[revPBE] Sr2HfNbO6 (P4/mmm), at 5 GPa: density of states within about 0.2 eV of the Fermi level = 0.222 states/eV per atom
[PBEsol] NbSi2C3 (I-4m2), -1% uniaxial strain along [001]: density of states within about 0.2 eV of the Fermi level = 0.411 states/eV per atom, energy relative to the unstrained cell = 0.820 meV/atom, uniaxial stress, positive in tension = -2.052 GPa
[r²SCAN] InAlO3 (Pm-3m), at 6 GPa: density of states within about 0.2 eV of the Fermi level = 0.148 states/eV per atom
[PBE] Ti2Ga2SnGe (P4mm), -1.2% biaxial strain in the (001) plane: density of states within about 0.2 eV of the Fermi level = 0.591 states/eV per atom
[LDA] PdNiGe2 (P21/m): density of states within about 0.2 eV of the Fermi level = 0.315 states/eV per atom
[r²SCAN] Sn2Zn2S3Se (P3m1), on the lattice of Hg2Zn2S3Se: density of states within about 0.2 eV of the Fermi level = 0.061 states/eV per atom
[PBE] CoAuCuIn (F-43m), -3.6% biaxial strain in the (110) plane, other dimensions held: density of states within about 0.2 eV of the Fermi level = 0.620 states/eV per atom, mean Fermi velocity = 4.869 10⁵ m/s, spin polarisation near the Fermi level = -11.92 %, largest spin moment on one atom = 0.249 μB
[r2SCAN+SOC] InPGe (P63/mmc) (remark: doubtful: it relaxed to a cell whose proportions differ from the given one's by over 8%): density of states within about 0.2 eV of the Fermi level = 0.408 states/eV per atom